Formula; Symmetry; Method; Result
V₂O₃; P1̄; r²SCAN+U; "rms displacement along one axis at 298 K (V) 0.062 Å; rms displacement along one axis at 298 K (O) 0.071 Å"
YInAs₂O₈; I4̄m2; DFT-r2SCAN; "rms displacement along one axis at 298 K (Y) 0.065 Å; rms displacement along one axis at 298 K (In) 0.072 Å; rms displacement along one axis at 298 K (As) 0.065 Å; rms displacement along one axis at 298 K (O) 0.095 Å"
Sn₃Ca₉N₂; P3̄m1; DFT-r2SCAN; "rms displacement along one axis at 298 K (Ca) 0.108 Å; rms displacement along one axis at 298 K (Sn) 0.101 Å; rms displacement along one axis at 298 K (N) 0.086 Å"
SrGeOS2; P212121; DFT-r2SCAN; "rms displacement along one axis at 298 K (Sr) 0.123 Å; rms displacement along one axis at 298 K (Ge) 0.096 Å; rms displacement along one axis at 298 K (O) 0.113 Å; rms displacement along one axis at 298 K (S) 0.126 Å"
InBF₄; Pnma; DFT-r2SCAN; "rms displacement along one axis at 298 K (In) 0.223 Å; rms displacement along one axis at 298 K (B) 0.204 Å; rms displacement along one axis at 298 K (F) 0.271 Å"
Sn₃PtS₈; R3̄m; r²SCAN+rVV10; "rms displacement along one axis at 298 K (Pt) 0.081 Å; rms displacement along one axis at 298 K (Sn) 0.098 Å; rms displacement along one axis at 298 K (S) 0.097 Å"
Zn₂CuSr₂P₃; P6₃/mmc; DFT-r2SCAN; "rms displacement along one axis at 298 K (Sr) 0.086 Å; rms displacement along one axis at 298 K (Cu) 0.089 Å; rms displacement along one axis at 298 K (Zn) 0.097 Å; rms displacement along one axis at 298 K (P) 0.082 Å"
InBeLa₃S₇; P6₃; DFT-r2SCAN; "rms displacement along one axis at 298 K (La) 0.098 Å; rms displacement along one axis at 298 K (Be) 0.104 Å; rms displacement along one axis at 298 K (In) 0.090 Å; rms displacement along one axis at 298 K (S) 0.097 Å"
K2Cd(CO3)2; R-3m; DFT-r2SCAN; "rms displacement along one axis at 298 K (K) 0.131 Å; rms displacement along one axis at 298 K (Cd) 0.104 Å; rms displacement along one axis at 298 K (C) 0.103 Å; rms displacement along one axis at 298 K (O) 0.134 Å"
PaCe₂Sr₃N₆; C2/m; DFT-r2SCAN; "rms displacement along one axis at 298 K (Sr) 0.081 Å; rms displacement along one axis at 298 K (Ce) 0.067 Å; rms displacement along one axis at 298 K (Pa) 0.056 Å; rms displacement along one axis at 298 K (N) 0.089 Å"
TlAgI2; I4/mcm; r²SCAN+rVV10; "rms displacement along one axis at 298 K (Tl) 0.197 Å; rms displacement along one axis at 298 K (Ag) 0.211 Å; rms displacement along one axis at 298 K (I) 0.155 Å"
alpha-NbBiO₄; -; DFT-r2SCAN; "rms displacement along one axis at 298 K (Bi) 0.087 Å; rms displacement along one axis at 298 K (Nb) 0.068 Å; rms displacement along one axis at 298 K (O) 0.100 Å"